First-principles data

Al4Ca3Pd4 [I-42m, No. 121], nickel dopant on a palladium site, substituted fraction x = 1/12 / GGA-PBEsol / DOS within ~0.4 eV of EF 0.485 states/eV per atom
CN3Nb3Zr [P3m1, No. 156] / HSE06 / DOS within ~0.4 eV of EF 0.308 states/eV per atom